Computed values

lutetium thallium carbide Lu2TlC in P63/mmc, #194 by r2SCAN meta-GGA → spectral extent of optical hyperbolicity 0.36 eV, ⟨ε2^inter⟩ (800–2500 nm) 18
cesium protactinium oxide CsPaO3 in Pm-3m, #221 by r2SCAN meta-GGA → energy separation ΔE to the next valence band 0.00 eV